DFT results

compound	system	method	remark	¹⁷O quadrupolar coupling constant C_Q [MHz]
non-crystalline In–Ga–Zn oxide with [In]:[Ga]:[Zn] = 1:4:1	O atom (bonded to 1 In and 2 Ga; to 2 In and 2 Ga without the defect; 2.48 Å from the defect) at interstitial H (charge -1; as a hydroxyl; nearest metals Ga at 2.4 Å, In at 2.4 Å, Ga at 2.5 Å, Zn at 2.6 Å and Ga at 2.7 Å)	HSE06 on r2SCAN geometries	such values missed their lab check; a learned potential made the glass; metals trap two of the electrons, and in HSE06 such forms are almost never as stable as charge +1	5.11
non-crystalline In-Zn oxide of metal composition In:Zn = 2:1	O atom (bonded to 3 In and 1 Zn at 1.93 to 2.28 Å), melt-quench model no. 5, without defects	r2SCAN with semicore states	such values missed their lab check; a learned potential made the glass	1.60